r²SCAN gives AuNiAs2 [No. 164] a states at Fermi level with spin-orbit coupling of 0.39 per eV per atom.
r²SCAN gives HfTiB4 [P6/mmm] a states at Fermi level with spin-orbit coupling of 0.11 per eV per atom and a cohesive energy with spin-orbit coupling of 6.99 eV/atom.
r²SCAN predicts that Ga2IrRhSr [No. 129] has a states at Fermi level with spin-orbit coupling of 0.37 per eV per atom.
r²SCAN predicts that SnIr2Mg8 [No. 71] has a states at Fermi level with spin-orbit coupling of 0.32 per eV per atom.